{"compound": "gas-phase reaction SiHMe(OEt)2 + NH3 → SiMe(NH2)(OEt)2 + H2", "method": "PBE0-D3(BJ)", "magnitude of the transition state's imaginary frequency [cm-1]": 1297, "N-H distance in the transition state (breaking bond) [Å]": 1.197, "Si-H distance in the transition state (breaking bond) [Å]": 1.932, "H-H distance in the transition state (forming bond) [Å]": 1.151, "Si-N distance in the transition state (forming bond) [Å]": 1.862}
{"compound": "alpha-quartz SiO2", "space_group": "P3221", "system": "B on Si's site next to interstitial Cu, charge +1, C1 symmetry", "method": "HSE06 at r2SCAN's lattice", "mean distance from B to 2 O neighbours (for the defect's B) [Å]": 1.399}
{"compound": "cyclo[CH(SiCl3)CHCHCHCH]* → cyclo[CH(SiCl2)CHCHCHCH]* + Cl* on Co/Si-terminated CoSi(100)", "method": "harmonic transition-state theory on RPBE//rev-vdW-DF2", "remark": "DFT didn't follow the whole path", "log10 of the forward rate constant in s⁻¹ (200 °C)": 1.5, "log10 of the forward rate constant in s⁻¹ (300 °C)": 3.3, "log10 of the forward rate constant in s⁻¹ (400 °C)": 4.6, "log10 of the backward rate constant in s⁻¹ (300 °C, per site at unit coverages)": -3.5, "log10 of the reaction probability per collision from the gas (300 °C)": -15.5}
{"compound": "the aqueous oxidation of the Si-Si bond of SiH2(SiH3)-SiH3 (a cluster model of silicon) by ClO⁻", "system": "3 further explicit waters, etchant at 1 mol/L, multistep oxidation", "method": "DLPNO-CCSD(T)/CBS//B3LYP-D4 plus ωB97M-V/SMD solvation", "remark": "this method missed its lab check; the change with temperature is unreliable", "log10 of the Eyring rate per bond in s⁻¹ (80 °C, 1 mol/L of etchant)": 2.0}
{"compound": "rutile TiO2 with 2 Al for Ti and 1 O vacancy in 16 formula units", "system": "lowest arrangement found, (101) film strained 50% of the way to the lattice of SnO2, space group P1, the ideal rutile cell's axes", "method": "PBEsol on r2SCAN+rVV10 geometries", "remark": "not checked against measurements; the rutile cell can't hold a distortion that may lower it; for one orientation of the dopants", "mean Born effective charge of O along a [e]": -2.62, "mean Born effective charge of O along b [e]": -2.63, "mean Born effective charge of O along c [e]": -3.36}
{"compound": "vapor-phase elimination of atomic I from BBrI2 to give BBrI", "method": "ωB97M-V//ωB97X-D3(BJ)", "remark": "not checked against measurements", "bond dissociation energy at 0 K [eV]": 3.36}
{"compound": "model structure 2 for the SiO2-on-Si(001) system", "system": "interstitial H (charge -1; 2.5 Å into the Si from the interface; nearest its centre are H at 0.0 Å, Si at 1.6 Å and O at 2.3 Å) in a stack", "method": "PBEsol on HSE06 geometries", "remark": "atoms' shifts narrowly missed their lab check; one small model of the interface", "initial-state Si 2p binding-energy shift caused by the defect (one atom 2.8 Å from the defect's centre, the higher in value of 2 sorts there) [eV]": -0.47, "initial-state Si 2p binding-energy shift caused by the defect (one atom 3.0 Å from the defect's centre, the lower in value of 2 sorts there) [eV]": -0.40, "initial-state Si 2p binding-energy shift caused by the defect (one atom 3.0 Å from the defect's centre, the higher in value of 2 sorts there) [eV]": -0.22, "initial-state Si 2p binding-energy shift caused by the defect (one atom 3.3 Å from the defect's centre, the lower in value of 2 sorts there) [eV]": -0.38, "initial-state Si 2p binding-energy shift caused by the defect (one atom 3.3 Å from the defect's centre, the higher in value of 2 sorts there) [eV]": -0.24, "initial-state O 1s binding-energy shift caused by the defect (one atom 3.9 Å from the defect's centre) [eV]": -0.29}
{"compound": "reaction Al(Cp)* → Al* + (Cp)* on Al/Ni-terminated NiAl(110)", "method": "harmonic transition-state theory on optB88-vdW//rev-vdW-DF2", "remark": "the same calculation in rev-vdW-DF2 missed its lab check on barriers", "log10 of the forward rate constant in s⁻¹ (200 °C)": -4.8, "log10 of the forward rate constant in s⁻¹ (300 °C)": -1.8, "log10 of the forward rate constant in s⁻¹ (400 °C)": 0.3, "log10 of the backward rate constant in s⁻¹ (300 °C, per site at unit coverages)": 9.9, "log10 of the reaction probability per collision from the gas (300 °C)": 0.0}
{"compound": "pristine Co(0001)", "system": "F atom (in F4S; bonded to S; F-S 1.55 Å; one of 2 alike) of reacted SF6 (split into F4S (on Co) and 2 × F (on Co)), surface concentration Γ = 1.19 nm⁻²", "method": "r2SCAN ΔSCF on r2SCAN+rVV10 geometries", "remark": "not checked against measurements; other products may be lower; a charge-transfer final state, so the main line may lie higher", "core-level F 1s binding-energy shift (relative to F bonded to S in gaseous SF6, after adding the adsorbate-free surface's work function) [eV]": -2.62, "final-state (screening) part of the F 1s shift (relative to F bonded to S in gaseous SF6, after adding the adsorbate-free surface's work function) [eV]": -3.60}
{"compound": "amorphous ZrO2 between Pt(111) electrodes", "system": "Zr atom (bonded to 5 O at 2.01 to 2.46 Å and 1 Pt at 2.67 Å; 2.5 Å into the amorphous ZrO2 from the electrode's outer plane) in a stack", "method": "LAK ΔSCF on r2SCAN geometries", "remark": "atoms' shifts narrowly missed their lab check; one small model of the interface; the shift's zero is unsure by a few tenths of an eV", "core-level Zr 3d binding-energy shift (relative to the mean line 3 to 5.5 Å from the metal in the amorphous ZrO2) [eV]": -0.19}
{"compound": "Cl⁺ fragment ion production via e⁻ + ZrCl3(NCO) → ZrCl2(NCO) + Cl⁺ + 2e⁻ in the gas phase", "method": "B2GP-PLYP-D3(BJ)//ωB97X-D3(BJ)", "remark": "not checked against measurements", "thermochemical threshold energy at 0 K [eV]": 17.88}
{"compound": "Ag", "space_group": "Fm-3m, no. 225", "system": "isolated [100] nanowire with a diameter of 0.57 nm, made, 6-atom repeat unit", "method": "r2SCAN", "density of states at the Fermi level [states/(eV atom)]": 0.251}
{"compound": "H-terminated Ge(111) (one H per surface Ge atom)", "system": "etch step (*Ge)3GeH + HF(g) → (*Ge)3GeF + H2(g) (HF replacing H), simulation cell of 1.25 nm²", "method": "r2SCAN+rVV10", "length of the new Ge-F bond in the product [Å]": 1.77}
{"compound": "the 180° domain wall on (10-10) in wurtzite Al0.954B0.046N", "system": "the zigzag inversion boundary IDB*, one random arrangement of 216 sites", "method": "LDA on r2SCAN+rVV10 geometries", "remark": "not checked against measurements", "wall energy [mJ/m²]": 256, "mean barrier for the wall to move one step, held flat [mJ/m²]": 515}
{"compound": "diamond cubic Si", "space_group": "Fd-3m, no. 227", "system": "Se_Si defect, ground-state configuration in each charge state", "method": "HSE06", "change in formation energy at a hydrostatic volume change of -1.5% (charge +2, Fermi level at the valence band top) [meV]": 52, "change in formation energy at a hydrostatic volume change of +1.5% (charge +2, Fermi level at the valence band top) [meV]": -52, "change in formation energy at -2% biaxial strain in the (001) plane (charge +2, Fermi level at the valence band top) [meV]": 267, "change in formation energy at +2% biaxial strain in the (001) plane (charge +2, Fermi level at the valence band top) [meV]": 240, "change in formation energy at -1% strain under uniaxial stress along [110] (charge +2, Fermi level at the valence band top) [meV]": 166, "change in formation energy at +1% strain under uniaxial stress along [110] (charge +2, Fermi level at the valence band top) [meV]": 57}
{"compound": "reaction Ti(N(CH3)2)2NCl* → Ti(N(CH3)2)2Cl* + N* on N/Ti-terminated TiN(100)", "method": "optB88-vdW//rev-vdW-DF2", "remark": "the same calculation in rev-vdW-DF2 missed its lab check", "activation barrier from the adsorbed reactant [eV]": 3.03}
{"compound": "loss of one H atom from adsorbed CH2CHCHCH2 to the Ru(0001) surface, leaving CH2CHCHCH* and H*", "method": "RPBE//rev-vdW-DF2", "activation barrier from the adsorbed reactant [eV]": 0.36, "energy of the transition state relative to the gas-phase reactant [eV]": -0.65}
{"compound": "clean α-Al2O3(0001)", "system": "F atom (bonded to N; one of 3 alike) of intact adsorbed NF3, surface concentration Γ = 0.73 nm⁻²", "method": "r2SCAN+rVV10", "remark": "at best metastable, as a reacted form is lower", "bond length F-N [Å]": 1.36, "height above the adsorbate-free surface's top heavy atom [Å]": 2.9}
{"compound": "gas-phase dissociative ionization e⁻ + EtC≡CEt → CH3CH2CCCH2CH2⁺ (rearranged) + H + 2 e⁻", "system": "parent molecule: 3-hexyne", "method": "ωB97M-V//ωB97X-D3(BJ)", "thermochemical threshold energy at 0 K [eV]": 10.78}
{"compound": "N on O's site in amorphous In-Zn oxide (In:Zn = 5:1)", "system": "at an O site originally bonded to In at 2.09 Å, In at 2.14 Å, In at 2.19 Å", "method": "DD-PBE0", "remark": "a learned potential made the glass; not checked against measurements, and a related check on crystals missed; a single hole may be bound too weakly; one site in one model", "transition level below conduction band (+1/0) [eV]": -0.06, "transition level below conduction band (0/-1) [eV]": 0.28, "transition level above valence band (+1/0) [eV]": 2.53, "transition level above valence band (0/-1) [eV]": 2.19}
{"compound": "the gas-phase dissociation ZrCl2(OH)2 → ZrCl(OH)2 + Cl", "method": "ωB97M-V//ωB97X-D3(BJ)", "remark": "not checked against measurements", "bond dissociation energy at 0 K [eV]": 5.05}
{"compound": "the gas-phase ion-pair formation e⁻ + CuCl(C2Me2) → Cu(C2Me2)⁺ + Cl⁻ + e⁻", "system": "C2Me2: 2-butyne", "method": "r2SCAN-D4//ωB97X-D3(BJ)", "remark": "not checked against measurements", "thermochemical threshold energy at 0 K [eV]": 7.48}
{"compound": "iPrOH adsorbed on fluorinated monoclinic HfO2(-111), with 18.3 F per nm²", "system": "molecular adsorption, coverage 0.76 nm⁻²", "method": "r2SCAN+rVV10", "remark": "the surface is metastable, as it has a lower form; a bond of the surface opens", "deformation energy of the surface [eV]": 0.72, "deformation energy of the adsorbate [eV]": 0.10, "interaction energy of the deformed adsorbate and surface [eV]": -2.36, "nonlocal dispersion term of the adsorption energy [eV]": -0.35}
{"compound": "RhSi", "space_group": "P213, no. 198", "system": "freestanding 0.54-nm-thick (111)-oriented thin film, thickness: 8 atomic layers, surfaces: nonequivalent, top termination: Rh, cut 0.81 Å above the next Si layer, temperature: 300 K, current direction: [1-21]", "method": "RPBE on rescaled r2SCAN geometries", "remark": "not checked against measurements", "ballistic conductance per width (Fermi level shifted by -0.2 eV) [G₀/nm]": 1.76, "ballistic conductance per width (Fermi level shifted by -0.1 eV) [G₀/nm]": 2.29, "ballistic conductance per width (Fermi level shifted by +0.1 eV) [G₀/nm]": 2.26, "ballistic conductance per width (Fermi level shifted by +0.2 eV) [G₀/nm]": 1.76}
{"compound": "HfN", "space_group": "Fm-3m, no. 225", "system": "Co impurity, chemical potentials bounded by the elemental phases or spontaneous vacancy formation, competing compounds not considered", "method": "RPBE on r2SCAN geometries", "remark": "the same calculation in r2SCAN missed its lab check", "equilibrium activation energy of diffusion by Hf vacancies, from its most stable site (Hf-rich) [eV]": 4.40, "equilibrium activation energy of diffusion by N vacancies, from its most stable site (Hf-rich) [eV]": 2.70, "equilibrium activation energy of diffusion by Hf vacancies, from its most stable site (N-rich) [eV]": 2.83, "equilibrium activation energy of diffusion by N vacancies, from its most stable site (N-rich) [eV]": 4.20}
{"compound": "4H-SiC (P63mc) with a substitutional N concentration of 1.0×10²¹/cm³ (2.08% of C lattice sites)", "system": "periodic array of neutral dopants, site beside 4 Si (quasi-cubic), at the undoped r2SCAN lattice, site symmetry 3m", "method": "r2SCAN", "remark": "not checked against measurements; another form is close in energy, and other methods may prefer it", "mean nearest-neighbor distance of N [Å]": 1.914, "shortest nearest-neighbor distance of N [Å]": 1.913, "longest nearest-neighbor distance of N [Å]": 1.914, "displacement of N from the lattice site [Å]": 0.00, "mean nearest-neighbor distance of the replaced atom in the undoped host [Å]": 1.887, "mean linear lattice strain if the cell were freed [%]": -0.069}
{"compound": "reaction SiCl3CH3* → SiCl2CH3* + Cl* on Si-terminated ZrSi2(021) (axes c < a < b)", "method": "harmonic transition-state theory on r2SCAN+rVV10//rev-vdW-DF2", "remark": "the same calculation in rev-vdW-DF2 missed its lab check on barriers; DFT didn't follow the whole path", "log10 of the forward rate constant in s⁻¹ (200 °C)": 8.1, "log10 of the forward rate constant in s⁻¹ (300 °C)": 8.7, "log10 of the forward rate constant in s⁻¹ (400 °C)": 9.2, "log10 of the backward rate constant in s⁻¹ (300 °C, per site at unit coverages)": -5.1, "log10 of the reaction probability per collision from the gas (300 °C)": -4.1}
{"compound": "ZnInGaO4", "space_group": "R3m", "system": "Mg on In's site, ordered model, charge +1, no free-carrier scattering, 1e20 defects/cm³, averaged over directions", "method": "PBEsol (partly with r2SCAN force constants) + T-matrix and Boltzmann transport", "remark": "the same calculation in r2SCAN missed its lab check on dopants that give free carriers; the defect's scattering is probably a little low; the real, disordered material conducts heat much less well", "lattice thermal conductivity at 300 K (free paths limited by boundaries to 20 nm) [W/(m K)]": 4.50, "lattice thermal conductivity at 300 K (free paths limited by boundaries to 100 nm) [W/(m K)]": 7.23, "lattice thermal conductivity at 300 K (free paths limited by boundaries to 1000 nm) [W/(m K)]": 11.8}
{"compound": "wurtzite CdS", "space_group": "P63mc", "system": "interstitial C", "method": "r2SCAN+rVV10 with HSE06 band edges", "remark": "a lower state may be missing", "zero phonon line (hole capture at charge 0) [eV]": 1.41, "relaxation energy (hole capture at charge 0) [eV]": 0.53, "mean phonon energy (hole capture at charge 0) [meV]": 54, "classical barrier to nonradiative capture (hole capture at charge 0) [eV]": 0.37, "emission width at 300 K (hole capture at charge 0) [eV]": 0.45}
{"compound": "an isolated pair of neutral C and Pt atoms", "system": "lowest electronic state found, head-on collision, by centre-of-mass energy", "method": "scalar-relativistic ωB97M-V", "remark": "not checked against measurements", "distance of closest approach (at 300 eV) [Å]": 0.652, "distance of closest approach (at 1000 eV) [Å]": 0.4484, "distance of closest approach (at 3000 eV) [Å]": 0.2987}
{"compound": "the reaction SiH2Cl2* → SiHCl2* + H* on Si/Ti-terminated Ti5Si3(0001)", "method": "r2SCAN+rVV10//rev-vdW-DF2", "remark": "the same calculation in rev-vdW-DF2 missed its lab check; the saddle has no imaginary mode on a rigid slab; run without spin, with rev-vdW-DF2's change with spin added; the program warned about an electronic state; it probably has a faster way to split", "energy of the transition state relative to the gas-phase reactant [eV]": -2.39}
{"compound": "C", "space_group": "Fd-3m, no. 227", "system": "(110) surface, slab thickness 18.9 Å, stepped termination, in-plane cell 2.52 Å × 7.12 Å", "method": "r2SCAN", "work function [eV]": 4.8, "experiment": "C (diamond, Fd-3m): work function = 4.8 eV (natural diamond)"}